First-principles data

r2SCAN meta-GGA predicts that Nb2Se3 (P21/m) has a shortest center-to-vertex distance in the Se coordination polyhedron of 2.515 angstrom and a maximum first-shell bond length around selenium of 3.032 angstrom.
r2SCAN meta-GGA predicts that Ge6SSe2Te3 (C2/m) has a shortest center-to-vertex distance in the Se coordination polyhedron of 2.801 angstrom and a maximum first-shell bond length around selenium of 2.870 angstrom.
r2SCAN+rVV10 predicts that Sn6Pb2Se7S (Cm) has a shortest center-to-vertex distance in the Se coordination polyhedron of 2.679 angstrom and a maximum first-shell bond length around selenium of 3.199 angstrom.
HSE06 hybrid DFT predicts that CuBSSe (Cc) has a shortest center-to-vertex distance in the Se coordination polyhedron of 2.075 angstrom and a maximum first-shell bond length around selenium of 2.081 angstrom.